First-principles data

crystal  symmetry  case  observed  theory  remark  result
AuIn$_{4}$P$_{2}$  C2/m  in the AuSn$_{4}$P$_{2}$ lattice  -  DFT-r2SCAN  -  density of states within about 0.2 eV of the Fermi level 0.359 states/eV per atom
FeB-type TiSi  Pnma  +3% shear strain between [010] and [001]  -  rev-vdW-DF2  -  density of states within about 0.2 eV of the Fermi level 0.312 states/eV per atom
Nb$_{4}$Ru$_{5}$Al  P4/mmm  in the Mo$_{4}$Ru$_{5}$Al lattice  -  DFT-PBEsol  -  density of states within about 0.2 eV of the Fermi level 1.013 states/eV per atom
AlB2-type NbB2  P6/mmm  +4.5% shear strain between [11-20] and [0001]  -  DFT (LDA)  -  density of states within about 0.2 eV of the Fermi level 0.336 states/eV per atom; mean Fermi velocity 8.157 10⁵ m/s; energy relative to the unstrained cell 13.72 meV/atom; shear stress 10.65 GPa
TiMoPtSi$_{3}$  Amm2  -  -  DFT-PBEsol  -  density of states within about 0.2 eV of the Fermi level 0.576 states/eV per atom
MnZn  P4/mmm  in the MnAl lattice  unstrained Mn0.50Zn0.50 (alloy, β1, CsCl type, Pm-3m): ordered moment = 3.4 μB (for Mn, canted, total Mn moment, neutron diffraction)  DFT (LDA)  -  density of states within about 0.2 eV of the Fermi level 0.819 states/eV per atom; mean Fermi velocity 3.700 10⁵ m/s; spin polarisation near the Fermi level -46.68 %; largest spin moment on one atom 2.834 μB
BaRh$_{2}$Sn  P6$_{3}$/mmc  -3% (10$\bar{1}$0) biaxial strain, out-of-plane dimension fixed  -  DFT-HSE06  doubtful  density of states within about 0.2 eV of the Fermi level 0.295 states/eV per atom
MgTaCo$_{4}$Ga$_{2}$  P4/mmm  +2.25% strain applied along the [110] axis  -  optB88-vdW  -  density of states within about 0.2 eV of the Fermi level 0.656 states/eV per atom; spin polarisation near the Fermi level 27.68 %; largest spin moment on one atom 0.257 μB
SbTe$_{2}$  C2/m  -  -  WC  -  density of states within about 0.2 eV of the Fermi level 0.472 states/eV per atom
Zr3CuP  Cmcm  -  -  BEEF-vdW  -  density of states within about 0.2 eV of the Fermi level 0.946 states/eV per atom
Pd$_{3}$Ag$_{2}$  P4/mmm  -1% biaxial strain parallel to (001)  -  DFT (LDA)  -  density of states within about 0.2 eV of the Fermi level 0.829 states/eV per atom
PdPtCu$_{2}$O$_{4}$  P2/m  -3% uniaxial deformation along [001], cell otherwise fixed  -  optB88-vdW  -  density of states within about 0.2 eV of the Fermi level 0.691 states/eV per atom
I  I4/mmm  -  -  PBEsol+D3(BJ)  -  density of states within about 0.2 eV of the Fermi level 0.463 states/eV per atom; mean Fermi velocity 13.05 10⁵ m/s
MoReIrGe  F$\bar{4}$3m  in the MoMnIrGe lattice  -  rSCAN  -  density of states within about 0.2 eV of the Fermi level 0.944 states/eV per atom; mean Fermi velocity 2.969 10⁵ m/s
RuPtPdSi3  P4mm  -  -  DFT-PBEsol  -  density of states within about 0.2 eV of the Fermi level 0.411 states/eV per atom
CaCd  Pnma  -  -  DFT-PBEsol  -  density of states within about 0.2 eV of the Fermi level 0.843 states/eV per atom
TiPtSi$_{2}$  Pmmm  -1% strain applied along the [010] axis  -  LAK  -  density of states within about 0.2 eV of the Fermi level 0.526 states/eV per atom; mean Fermi velocity 5.038 10⁵ m/s; energy relative to the unstrained cell 0.138 meV/atom; uniaxial stress, positive in tension -0.326 GPa
WSn$_{2}$S$_{6}$  C2/m  -  -  MS-B86bl  -  density of states within about 0.2 eV of the Fermi level 0.523 states/eV per atom
Y$_{3}$SiN  Pm$\bar{3}$m  in the Y$_{3}$GeN lattice  -  DFT (LDA)  -  density of states within about 0.2 eV of the Fermi level 0.555 states/eV per atom
RuGeO$_{4}$  Cmmm  in the RuWO$_{4}$ lattice  -  LDA (VWN)  -  density of states within about 0.2 eV of the Fermi level 0.627 states/eV per atom
Sn₂SiPTe₂  P4̄m2  -  -  DFT-HSE06  -  density of states within about 0.2 eV of the Fermi level 0.447 states/eV per atom
CoAu2Sn2  P3m1  -  -  HSEsol  -  density of states within about 0.2 eV of the Fermi level 0.333 states/eV per atom
PdO$_{2}$F$_{5}$  P1  at p = 1 GPa  -  rev-vdW-DF2  -  density of states within about 0.2 eV of the Fermi level 0.715 states/eV per atom
FeCo$_{3}$Al$_{2}$  P4/mmm  -0.5% strain applied along the [001] axis  -  WC  -  density of states within about 0.2 eV of the Fermi level 0.385 states/eV per atom; largest spin moment on one atom 2.774 μB; magnetocrystalline anisotropy (positive for an easy axis) 0.029 meV/atom; magnetocrystalline anisotropy per volume (positive for an easy axis) 0.405 MJ/m³; orbital moment of the most magnetic element 0.065 μB; energy relative to the unstrained cell 0.211 meV/atom